DFT results

| Formula | System | Functional | Remark | C_Q (e²qQ/h) of ¹⁷O [MHz] |
|---|---|---|---|---|
| amorphous InGaZnO4 (cooled at 3 K/ps) | O atom (bonded to 2 In, 1 Ga and 1 Zn at 2.01 to 2.19 Å), defect-free, quenched sample 4 | LAK on r2SCAN geometries | such values missed their lab check; a learned potential made the glass | 2.03 |